First-principles data

| formula | system | method | remark | E^f (q = 0) [eV] |
|---|---|---|---|---|
| nitrogen substituting for oxygen in amorphous InGaZnO4 with a low density of 5.53 g/cm³ | O site, original bond lengths Ga–O 1.86 Å, Zn–O 1.94 Å, In–O 2.32 and 2.40 Å, EF at the CBM, referenced to ½N2 and ½O2 | hybrid DFT (HSE06) | a learned potential made the glass; not checked against measurements, and a related check on crystals missed; a single hole may be bound too weakly; one site in one model | 4.96 |